Simulation summary

Calculations on cation-deficient wurtzite ZnO with 2.08% of cation sites vacant to compensate Ge on 2.08% of cation sites (stress-free, one quasi-random Zn46GeO48 cell) with r²SCAN (remark: not checked against measurements) yield an open-circuit LA velocity along c, v_L^D of 6.31 km/s.
With HSE06, we obtain for wurtzite ZnO alloyed with Na and In at 16.7% and 16.7% of the cation sites, respectively (stress-free, one quasi-random Zn32Na8In8O48 cell) (remark: not checked against measurements) an open-circuit LA velocity along c, v_L^D of 5.45 km/s.